Task: estimate the HSE06 result for orthorhombic Ge2Te in Cmcm.
Answer: theoretical band gap 0.00 eV

Q: What does r2SCAN give for tetragonal Ti2Fe4GaAs in P4/mmm (temperature: 300)?
A: The lattice thermal conductivity in its best direction at 300 K by the Boltzmann equation in r2SCAN is 34.01 W/(m K), the mean lattice thermal conductivity with one isotope of each element at 300 K by the Boltzmann equation in r2SCAN is 36.62 W/(m K), the share of the heat-carrying phonons' scattering that is by four-phonon collisions at 300 K by the Boltzmann equation in r2SCAN is 10.5 %, the free path beyond which half of the heat is carried at 300 K by the Boltzmann equation in r2SCAN is 34.0 nm, the lattice thermal conductivity along a at 300 K by the Boltzmann equation in r2SCAN is 34.01 W/(m K) and the lattice thermal conductivity along b at 300 K by the Boltzmann equation in r2SCAN is 34.01 W/(m K).

Q: What does DD-r2SCANH with spin-orbit coupling give for cubic ZnBe3Se4 in P-43m?
A: The excess of the least direct gap over the band gap by DD-r2SCANH is 0.00 eV.

Task: estimate the r2SCAN+rVV10 result for rhombohedral TlNbI3Br3 in R3.
Answer: magnetic moment 0.00 μB/atom

Q: What does r2SCAN with the coupling to phonons give for orthorhombic CoGe2 in Cmce?
A: The Sommerfeld coefficient γ in r2SCAN, with any correction for spin-orbit coupling is 2.93 mJ/(mol K²).

Task: estimate the r2SCAN+rVV10 result for monoclinic Mo2SiSe2S4 in C2/m.
Answer: lattice thermal conductivity in its best direction at 300 K by the Boltzmann equation in r2SCAN 50.38 W/(m K)

Task: estimate the r2SCAN result for trigonal Re2SiO6 in P-31m.
Answer: density 9.96 g/cm³, energy above competing phases 80 meV/atom and cohesive energy 6.11 eV/atom

Q: What does a calculation of effective masses (r2SCAN on HSE06's structure, without spin-orbit coupling) give for monoclinic LiGaO2 in Cm (remark: or more)?
A: The hole mass in the heaviest direction is 50 mₑ.

Task: estimate the r2SCAN result for the (111) surface of Au2Hg3 in P4132 (remark: perhaps lowered by a distortion).
Answer: surface energy 0.23 J/m2

Task: estimate the first-order quasi-harmonic phonons in HSE06 (with r2SCAN's k-mesh correction) result for wurtzite-derived ZnSiN2.
Answer: volume at 300 K with vibrations by HSE06 10.39 Å³ per atom and share of the positive part of the expansion at 300 K that modes with a negative Grüneisen parameter cancel, by HSE06 0.00 %

Task: estimate the r2SCAN result for orthorhombic Li3MgGeP3 in C2221 (nonmagnetic calculation).
Answer: volume 18.4 Å³/atom

Q: What does HSE06 give for triclinic Mg4ZrN4 in P-1?
A: The formation energy is -0.98 eV/atom.

Q: What does r2SCAN+rVV10 give for tetragonal BaAcCoNiC4 in P41?
A: The formation energy is -0.13 eV/atom.

Task: estimate the r2SCAN+rVV10 result for the (110) tetragonal AgCuHgSnTe4 surface in I-4.
Answer: surface energy 0.46 J/m2

Q: What does r2SCAN+U give for tetragonal NiPtO4 in I41md?
A: The magnetic moment is 0.38 μB/atom.

Q: What does Meep, on r2SCAN give for tetragonal ErScZr2Ru4 in P4mm?
A: The wire-grid extinction ratio at 365 nm is 49.3 dB and the wire-grid transmittance at 365 nm is 60 %.